Calculated properties

tetragonal TiTaC (No. 109) by HSE06 -> average DOS within approximately ±0.4 eV of the Fermi level 0.414 states/eV per atom
rhombohedral ordered Cd0.75Zn0.25S0.5Te0.5 (No. 160) by r2SCAN -> lowest q = 0 optical phonon frequency ν_opt (minus sign if imaginary) 25.11 cm-1, orientation-averaged phonon thermal conductivity at 300 K 4.329 W/m-K, 300 K lattice thermal conductivity (LTC) transverse to the c axis 5.018 W/m-K, average κL at 300 K (isotopically pure) 4.422 W/m-K
Cd2SnGeP4 (I-4), +1.2% biaxial strain in the (100) plane by HSE06 -> lattice constant c 11.36 Å, mass density 4.623 g/cm^3, ⟨dNN⟩ 2.429 Å, minimum first-shell distance around Sn 2.522 Å, maximum first-shell bond length around tin 2.526 Å, (100) out-of-plane strain -1.244 %
BaRuFeSe6 (P312) by LDA -> enthalpy of formation -0.50 eV/atom
hexagonal ordered Si0.5Sn0.5 (No. 186), at a pressure of 4 GPa by PET-MAD-S 1.6+D3(BJ) (machine-learned potential) -> V/N 25.5 Å^3/atom
trigonal Si7C5 (No. 157) by HSEsol -> calculated Eg 2.19 eV
rhombohedral Ba2AgCu (No. 160), -2% biaxial strain parallel to (11-20) by HISS -> calculated Eg 0.00 eV
high-pressure clinoenstatite (MgSiO3), -1.5% biaxial strain parallel to (001) by r2SCAN -> lowest q = 0 optical phonon frequency ν_opt (minus sign if imaginary) 171.2 cm-1
trigonal Ti3NiCu8 (No. 164) by HSE06 -> calculated Eg 0.00 eV
tetragonal ordered LiCl0.5Br0.5 (No. 115), at a pressure of 1 GPa by HSE06 -> calculated lowest direct band-gap energy E_dir 6.423 eV
triclinic Zr3CuAu2Ga3Sn3 (No. 2), -2% biaxial strain parallel to (010) by HSE06 -> average DOS within approximately ±0.4 eV of the Fermi level 0.317 states/eV per atom, total energy per atom referenced to zero strain 8.202 meV atom⁻¹, direction-averaged in-plane stress σip (positive for tension) -3.393 GPa
orthorhombic CsH2I (No. 59), +2.4% biaxial strain parallel to (001) by HISS -> calculated Eg 5.80 eV
tetragonal RbMgSb (No. 129) by LDA -> CBM effective mass 0.25 m_e
O1-NiO2 (P-3m1), +1.5% shear strain between [11-20] and [0001] by LDA+U (remark: doubtful: it relaxed to a cell whose proportions differ from the given one's by over 8%; without LO-TO splitting) -> highest Γ-point phonon frequency 696 cm-1
Hg2SbI2 (P-1) by LDA -> V/N 33.1 Å^3/atom
Sr4SeTe3 (Cmmm), on the lattice of Ba4SeTe3 by SevenNet-l3i5 (machine-learned potential) (remark: without LO-TO splitting) -> highest Γ-point phonon frequency 112 cm-1